First-principles data

Calculations on monoclinic (P21/c) ZrO2 with Si on 18.8% of the cation sites (stress-free, one quasi-random Zr26Si6O64 cell) with DFT (LDA) (remark: not checked against measurements; a more distorted form of the stress-free monoclinic phase is lower) yield a mean optical permittivity of 5.03. With DFT-PBEsol, we obtain for rutile TiO2 with 4 Al for Ti and 2 O vacancies in 12 formula units (lowest arrangement found, stress-free, space group Pmma) (remark: not checked against measurements) a lowest zone-center optical phonon (34-atom cell, no LO-TO splitting) of 115 cm-1 and a highest zone-center optical phonon (34-atom cell, no LO-TO splitting) of 826 cm-1. Calculations on β-Ga2O3 (C2/m) with B on 4.17% of the Ga sites (1.6×10²¹ cm⁻³) (periodic array of neutral dopants, site beside 4 O, at the undoped r2SCAN lattice, site symmetry m, no spin-orbit coupling) with DFT (r2SCAN) (remark: not checked against measurements; another form is close in energy, and other methods may prefer it) yield a band velocity relative to the undoped band's (corrected for the array's band folding, conduction band, at the level that one electron per dopant would reach) of 0.98, a spectral weight kept by the unfolded band (conduction band, at the level that one electron per dopant would reach) of 94 %, a share of the band on B (conduction band, at the level that one electron per dopant would reach) of 0.5 % and a share of the band on the replaced atom before doping (conduction band, at the level that one electron per dopant would reach) of 2.0 %. With PBE0-D3(BJ)//ωB97X-D3(BJ), we obtain for gaseous WCl2Br (name: bromodichlorotungsten) (remark: not checked against measurements) a vertical ionization energy of 8.35 eV, a vertical electron affinity of 1.37 eV, an adiabatic electron affinity of 1.87 eV and an anion vertical detachment energy of 2.59 eV. With r²SCAN on HSE06 geometries, we obtain for Ag on Si's site in diamond cubic Si (space group Fd-3m) (charge -1, spin 1, about C3v symmetry, nucleus: Si with 4 Si at 2.32 to 2.36 Å, 3.82 Å from the atom with the most spin, mean of 3 alike) (remark: the ground state is unsure; the isotropic part lacks core polarization) an isotropic ²⁹Si hyperfine coupling a of -7.22 MHz and an axial ²⁹Si hyperfine coupling b (A∥ = a + 2b) of -1.25 MHz. Calculations on a surface Si atom (bonded to 2 Si and 3 Ti, and to F of the adsorbate; level with the adsorbate-free surface's top heavy atom; one of 2 alike) beside reacted octafluorocyclobutane (split into F (on Ti), C4F5 (on Ti) and 2 × F (on Si and Ti)) on clean (001)-oriented C54 TiSi2 surface (coverage 0.64 per nm²) with r²SCAN+rVV10 (remark: the thin slab distorts; the surface is metastable, as it has a lower form; other products may be lower) yield a shortest bond length Si-Si of 2.54 Å, a longest bond length Si-Si of 2.58 Å, a shortest bond length Si-Ti of 2.61 Å, a longest bond length Si-Ti of 2.83 Å and a bond length Si-F (to the adsorbate) of 1.79 Å. Calculations on a Ga atom (bonded to 4 O; 3.84 Å from the defect) at interstitial H (charge -1; as H on metal; nearest metals In at 1.9 Å, In at 2.1 Å, Ga at 3.1 Å, Ga at 3.1 Å and Zn at 3.4 Å) in a-InGaZnO4 (low density, 5.24 g/cc) with DFT (r2SCAN) (remark: not checked against measurements; a learned potential made the glass; usually not the lowest form at this charge; without the cell's charged background, about 0.2 eV higher per unit of positive charge; with the core hole its sign may differ) yield an initial-state Ga 1s binding-energy shift (relative to its element's mean in the defect-free film) of 0.25 eV and an initial-state Ga 1s binding-energy shift (relative to the same atom without the defect) of 0.05 eV. Calculations on a single nitrogen atom on the (110) face of tungsten with r²SCAN+rVV10 yield a distance to the nearest W atom (at the easiest hop's saddle) of 1.90 Å, a height above the clean surface's outermost atom (at the easiest hop's saddle) of 1.30 Å, a Bader charge (at the easiest hop's saddle) of -1.24 e and a magnitude of its Hirshfeld spin moment (at the easiest hop's saddle) of 0.00 μB. Calculations on the etch step (*N)2(*NH)SiF + HCl(g) → (*N)(*NH)SiClF + *NH (HCl breaking the Si-N back bond (to *N)) on β-Si3N4(0001) surface with 6.0 OH groups and 6.0 NH groups per nm² (1.50 nm² cell) with HSE06-D3(BJ)//r²SCAN+rVV10 (remark: one edge is a state of the slab's back; the surface is metastable, as it has a lower form) yield a theoretical gap of the thin slab with its surface states (before the step) of 4.99 eV, a highest occupied level of the slab (before the step, relative to vacuum) of -7.22 eV, a lowest unoccupied level of the slab (before the step, relative to vacuum) of -2.22 eV and a theoretical gap of the thin slab with its surface states (with the products adsorbed) of 5.01 eV. With binary-encounter-Bethe (BEB) theory on Hartree-Fock orbitals with an ωB97M-V threshold, we obtain for gaseous VO(NH2) (name: amidooxovanadium) (remark: not checked against measurements; its ionization threshold is unsure; Hartree-Fock's electronic state may differ from DFT's) a total electron-impact ionization cross section at 70 eV of 7.68 Å², a total electron-impact ionization cross section at 100 eV of 7.71 Å², a total electron-impact ionization cross section at 200 eV of 6.50 Å², a total electron-impact ionization cross section at 500 eV of 4.03 Å² and a total electron-impact ionization cross section at 1000 eV of 2.51 Å². With a collision-limit estimate on PBE0-D3(BJ), we obtain for the gas-phase reaction Pt(CO)3(PH3) → Pt(CO)3 + PH3 (remark: not checked against measurements) a log10 of an upper bound on the high-pressure rate constant in s⁻¹ (200 °C) of 10.1, a log10 of an upper bound on the high-pressure rate constant in s⁻¹ (300 °C) of 11.4 and a log10 of an upper bound on the high-pressure rate constant in s⁻¹ (400 °C) of 12.3. With PBEsol ΔSCF on HSE06 geometries, we obtain for an Al atom (bonded to 4 O at 1.69 to 1.99 Å; 3.2 Å from the defect's centre; 1.2 Å into the amorphous Al2O3 from the interface) at an O vacancy with added 2 H (charge +4; 0.3 Å into the amorphous In3GaZn2O8 from the interface) in a stack of amorphous Al2O3 on amorphous In3GaZn2O8 (remark: atoms' shifts narrowly missed their lab check; one small model of the interface; includes a wider rearrangement of the stack; the passivant doesn't stay bonded at the defect; a lower structure may be missing; the frozen core made Al's shifts 12% off in test molecules) a core-level Al 2p binding-energy shift (relative to the mean line inside the amorphous Al2O3 without the defect) of 1.15 eV, an initial-state part of the Al 2p shift (relative to the mean line inside the amorphous Al2O3 without the defect) of 1.17 eV and a final-state (screening) part of the Al 2p shift (relative to the mean line inside the amorphous Al2O3 without the defect) of -0.02 eV.